Simulation summary

compound	system	functional	remark	vacuum-level shift ΔE_vac from the unmodified surface, with the slab-interior potential as reference [eV]
silicon (111) surface, fully hydrogen-terminated with one H per top Si atom, after adsorbing 0.9 HF per nm²	1.15 nm² cell	r2SCAN+rVV10	a rebuilt layer, which a real surface needn't reach; this method missed its lab check on level shifts	0.39
initially clean monoclinic HfO2(-111) with 5.3 O per nm² each replaced by 2 F	1.31 nm² cell	RPBE//r2SCAN+rVV10	-	1.54